DFT results

| Compound | Functional | Remark | Result |
|---|---|---|---|
| elementary step SiF(ads) + H(ads) → HF(ads) + Si(ads) on Rh(111) | harmonic transition-state theory on RPBE//rev-vdW-DF2 | - | log₁₀(k$_1$/s⁻¹), forward step, per site with θ = 1 for each adsorbed reactant, T = 200 °C -10.8; log₁₀(k$_1$/s⁻¹), forward step, per site with θ = 1 for each adsorbed reactant, T = 300 °C -6.5; log₁₀(k$_1$/s⁻¹), forward step, per site with θ = 1 for each adsorbed reactant, T = 400 °C -3.5; lg(k$_{rev}$/s⁻¹) at 300 °C, site-normalised, unit coverages 8.1 |
| cyclo[CH$_2$CH$_2$CH$_2$CH$_2$CH$_2$CH$_2$CHCH]* → cyclo[CH$_2$CH$_2$CH$_2$CHCH$_2$CH$_2$CHCH]* + H* on Ru(0001) | harmonic transition-state theory on RPBE//rev-vdW-DF2 | - | log₁₀ of the forward rate constant k$_f$ (s⁻¹) at 200 °C -1.0; log₁₀ of the forward rate constant k$_f$ (s⁻¹) at 300 °C 1.3; log₁₀ of the forward rate constant k$_f$ (s⁻¹) at 400 °C 3.0; lg(k$_{rev}$/s⁻¹) at 300 °C, site-normalised, unit coverages 6.1; log10 of the reactive sticking probability at 300 °C -14.0 |
| the reaction HCOOH* → COOH* + H* on Ir(111) | harmonic transition-state theory on RPBE//rev-vdW-DF2 | - | log₁₀ of the forward rate constant k$_f$ (s⁻¹) at 200 °C 4.1; log₁₀ of the forward rate constant k$_f$ (s⁻¹) at 300 °C 5.5; log₁₀ of the forward rate constant k$_f$ (s⁻¹) at 400 °C 6.5; lg(k$_{rev}$/s⁻¹) at 300 °C, site-normalised, unit coverages 0.5; log10 of the reactive sticking probability at 300 °C -11.0 |
| *CH$_3$OH → *CH$_3$ + *OH on the Si-terminated (112) facet of tetragonal-phase MoSi$_2$ | harmonic transition-state theory on RPBE//rev-vdW-DF2 | - | log₁₀ of the forward rate constant k$_f$ (s⁻¹) at 200 °C 6.8; log₁₀ of the forward rate constant k$_f$ (s⁻¹) at 300 °C 8.2; log₁₀ of the forward rate constant k$_f$ (s⁻¹) at 400 °C 9.1; lg(k$_{rev}$/s⁻¹) at 300 °C, site-normalised, unit coverages -12.7; log10 of the reactive sticking probability at 300 °C -6.8 |
| reaction Ti(cyclo[CCHCHCHCHCH])(C6H6)* → Ti(C6H6)* + cyclo[CCHCHCHCHCH]* on Si-terminated C54-TiSi2(111) | harmonic transition-state theory on rev-vdW-DF2 | this method missed its lab check on barriers; the saddle has no imaginary mode on a rigid slab | log₁₀ of the forward rate constant k$_f$ (s⁻¹) at 200 °C 8.7; log₁₀ of the forward rate constant k$_f$ (s⁻¹) at 300 °C 9.4; log₁₀ of the forward rate constant k$_f$ (s⁻¹) at 400 °C 9.9; lg(k$_{rev}$/s⁻¹) at 300 °C, site-normalised, unit coverages 0.5 |
| the reaction CH3CH2C(O)CCCHCHC* → CH3CH2C(C)O* + CCHCHC* on Mo(321) | harmonic transition-state theory on optB88-vdW//rev-vdW-DF2 | the same calculation in rev-vdW-DF2 missed its lab check on barriers | log₁₀ of the forward rate constant k$_f$ (s⁻¹) at 200 °C 3.4; log₁₀ of the forward rate constant k$_f$ (s⁻¹) at 300 °C 5.1; log₁₀ of the forward rate constant k$_f$ (s⁻¹) at 400 °C 6.3; lg(k$_{rev}$/s⁻¹) at 300 °C, site-normalised, unit coverages 0.3 |
| the reaction cyclo[C(CC)CCHCHCH]* → CCHCHCHCCC* on Al/Co-terminated CoAl(110) | harmonic transition-state theory on optB88-vdW//rev-vdW-DF2 | the same calculation in rev-vdW-DF2 missed its lab check on barriers | log₁₀ of the forward rate constant k$_f$ (s⁻¹) at 200 °C 5.0; log₁₀ of the forward rate constant k$_f$ (s⁻¹) at 300 °C 6.6; log₁₀ of the forward rate constant k$_f$ (s⁻¹) at 400 °C 7.6; base-10 logarithm of the reverse reaction rate constant in s⁻¹ at 300 °C 8.0 |